- InGaF6 in P-31c, neutral H interstitial, 48-atom cell, from the pure elements: HSE06 (remark: doubtful: it includes the strain energy of another functional's geometry) formation energy 2.36 eV
- MgMnBi₂S₄Cl₂ in C2/m, neutral S vacancy (V_S) (4-fold site), 30-atom host supercell, chemical potentials taken from the elemental phases: PBEsol (remark: not the ground state) formation energy 2.07 eV
- LuAuAl in P31m, neutral Lu vacancy (V_Lu), 27-atom host supercell, chemical potentials taken from the elemental phases: PET-OMat-S (machine-learned potential) formation energy 2.83 eV
- Ni₉ZnSi₂ in P4/mmm, neutral Zn on the Si site (Zn_Si), 48-atom host supercell, chemical potentials taken from the elemental phases: r2SCAN formation energy 1.34 eV
- Sr₃Pd₃Si in P-1, neutral Si self-interstitial (Siᵢ), 28-atom host supercell, chemical potentials taken from the elemental phases: r²SCAN+D3(BJ)-ATM formation energy 0.57 eV
- Ta₂CrS₆ in C2/m, neutral S vacancy (V_S) (next to 1 Cr and 2 Ta), 36-atom host supercell, chemical potentials taken from the elemental phases: SevenNet-0 (machine-learned potential) (remark: doubtful: it includes the strain energy of another functional's geometry) formation energy 1.97 eV
- Au₇AgGa₂Sb₂ in I4/mmm, neutral C in an interstitial position (Cᵢ), 24-atom host supercell, chemical potentials taken from the elemental phases: r2SCAN formation energy 3.04 eV
- ZnGa₃Al₁₂ in P4/mmm, neutral Ga vacancy (V_Ga) (site 2 of 2), 32-atom host supercell, chemical potentials taken from the elemental phases: SOGGA (remark: doubtful: it includes the strain energy of another functional's geometry) formation energy 0.75 eV
- La₂Ni₄AgP₃ in P-4m2, neutral La vacancy (V_La), 30-atom host supercell, chemical potentials taken from the elemental phases: BEEF-vdW (remark: doubtful: it includes the strain energy of another functional's geometry) formation energy 3.78 eV
- MgZrTiO5 in Cm, neutral Ti vacancy (site 2 of 2), 48-atom cell, from the pure elements: r2SCAN formation energy 13.09 eV
- YScO₃ in R-3, neutral F in an interstitial position (Fᵢ), 40-atom host supercell, chemical potentials taken from the elemental phases: r²SCAN+rVV10 (remark: doubtful: it includes the strain energy of another functional's geometry) formation energy -1.12 eV
- PbSnS₂ in P3m1, neutral H in an interstitial position (Hᵢ), 36-atom host supercell, chemical potentials taken from the elemental phases: HSE06 (remark: doubtful: it includes the strain energy of another functional's geometry) formation energy 1.20 eV
- Na₂SrO₂ in P-3m1, neutral Sr vacancy (V_Sr), 45-atom host supercell, chemical potentials taken from the elemental phases: LAK (remark: doubtful: it includes the strain energy of another functional's geometry) formation energy 7.87 eV
- IrInO4 in I41md, neutral Ir-on-In antisite, 24-atom cell, from the pure elements: PBEsol formation energy 1.14 eV
- LaTaN₂O in Pmc2₁, neutral N vacancy (V_N) (5-fold site), 40-atom host supercell, chemical potentials taken from the elemental phases: HSE06 (remark: doubtful: it includes the strain energy of another functional's geometry) formation energy 3.76 eV
- WMoSe3Te in P-6m2, neutral Se vacancy (site 1 of 3), 48-atom cell, from the pure elements: r²SCAN+rVV10 formation energy 3.45 eV